DFT results

vdW-DF3-opt1 predicts that V5Co (Cmmm) has a volume of 12 Å³/atom.
DFT-PBEsol gives Ag2S3 (Fdd2) a volume of 22 Å³/atom.
WC predicts that YPt5Te (P4/mmm) has a volume of 18 Å³/atom.
DFT-r2SCAN gives AgAuSn (R-3m) a volume of 22 Å³/atom.